Calculated properties

According to DFT-LDA, Al<sub>2</sub>K<sub>2</sub>Po<sub>3</sub>Te [Fmm2, #42] has a calculated band gap of 1.17 eV. According to r2SCAN meta-GGA, CaPt<sub>2</sub>Y [P4/mmm, #123] (+1.5% uniaxial deformation along [001]) has a mean transverse strain of -0.403 %. At the r2SCAN meta-GGA level, CsK<sub>2</sub>O<sub>4</sub>P [I-42m, #121] (under 5 GPa pressure) shows a volume of 17.0 Å³ per atom. At the SOGGA level, Cr<sub>5</sub>Ga<sub>2</sub>Hf [P-4m2, #115] shows a density of states within about 0.2 eV of the Fermi level of 0.834 states/eV per atom.